At the GGA-PBE level, CdCO3 (space group R-3c) (on the lattice of MnCO3) shows a theoretical energy gap of 3.4 eV. According to GGA-PBE, MgCdZn2S4 (space group No. 6) (biaxially strained by +1.5% in the (001) plane) has a theoretical lowest direct band-gap energy E_dir of 1.836 eV. According to PBE0@PBE, Ga2AsBr (space group No. 160) has a theoretical energy gap of 2.4 eV. According to CHGNet 0.3.0 (machine-learned potential), PtNi3Si4 (space group No. 6) (+3% [010] uniaxial strain) has a strain energy of 2.026 meV/atom and a uniaxial normal stress (compression negative) of 1.989 GPa. According to MACE-MPA-0 (machine-learned potential), NiIr (space group P4/mmm) has a cell volume per atom of 13 Å³ per atom. At the SCAN level, Te2SeO9 (space group P-3m1) (at 12 GPa) (remark: doubtful) shows a N(E) within ~0.4 eV of EF of 0.224 states/eV per atom. According to GGA-PBEsol, ordered Ge0.5Si0.5O2 (space group No. 4) (biaxially strained by +0.8% in the (001) plane) has a unit cell dimension a of 5.039 angstrom, a cell parameter along the b axis of 5.077 angstrom, a unit-cell edge length c of 7.033 angstrom, a mass density of 3.040 g/cm3, an average distance from each atom to its closest neighbor of 1.665 angstrom and a shortest Ge–neighbor distance in the first coordination shell of 1.741 angstrom. At the GGA-PBEsol level, CdZnO2 (space group Pmn21) (Pm order with 50% unlike pairs) shows a mass density of 6.315 g/cm3 and an average distance from each atom to its closest neighbor of 2.021 angstrom. At the LDA level, W2Ta2STe7 (space group Cm) (remark: doubtful) shows a N(E) within ~0.4 eV of EF of 0.513 states/eV per atom. At the revPBE+D3(BJ) level, Mg5ZnO6 (space group No. 12) (biaxially strained by +1.5% in the (010) plane) shows an effective mass of electrons of 0.32 m_0. According to HSE06@PBE, a free-standing 2D crystal of Ga6TeSe2S3 (uniaxial Δa/a0 = +1.6% at fixed transverse dimensions, with a the shortest lattice vector) (remark: doubtful) has an IP of 6.5 eV. According to GGA-PBE, LiBiTi2O6 (space group Pmm2) (-1.2% uniaxial strain along [100]) has a cell volume per atom of 14 Å³ per atom.